## non-crystalline SiC hydrogenated to 42 at.% H (cell formula Si40C44H60), reaction Si-C + H2O → Si-OH + H-C of one molecule with one Si-C bond, at one 1.92 Å bond picked for a low transition state, with the attacked Si bonded to 1 H and 3 C, and the leaving C to 4 Si at angles of 82°, 110° and 130° to the bond, at the transition state
r2SCAN+rVV10 results
remark: the glass is a bond-switching model
net charge on the attacked Si by Bader partitioning: 2.77 e
Bader charge on the leaving C atom: -2.56 e
partial charge (Bader) on the molecule's O: -1.43 e
q_Bader(transferred H): 0.69 e

## hydrogenated amorphous silicon carbonitride (SiCN:H) with 39% H (modelled as Si36N22C28H54), reaction Si-CH3 + H2S → Si-SH + CH4 of one molecule with one Si-CH3 bond, at one 1.87 Å bond picked for a low product, with the attacked Si bonded to 2 N and 2 C, and the leaving C to 3 H and 1 Si at angles of 109°, 110° and 114° to the bond, with the molecule beside it, before it reacts
r2SCAN+rVV10 results
remark: the glass is a bond-switching model
net charge on the attacked Si by Bader partitioning: 2.90 e
Bader charge on the leaving C atom: -0.73 e
partial charge (Bader) on the molecule's S: 0.08 e
q_Bader(transferred H): -0.02 e

## Si27C18O45H54 model of porous organosilicate glass (SiCOH) with two methyls for every three silicon atoms, reaction Si-CH3 + HCl → Si-Cl + CH4 of one molecule with one Si-CH3 bond, at one 1.84 Å bond picked for a low transition state, with the attacked Si bonded to O at 1.62, O at 1.62, O at 1.63 and C at 1.84 Å, and the leaving C to 3 H and 1 Si at angles of 111°, 111° and 112° to the bond, at the transition state
r2SCAN+rVV10 results
remark: the glass is a bond-switching model
net charge on the attacked Si by Bader partitioning: 3.17 e
Bader charge on the leaving C atom: -0.48 e
partial charge (Bader) on the molecule's Cl: -0.70 e
q_Bader(transferred H): 0.12 e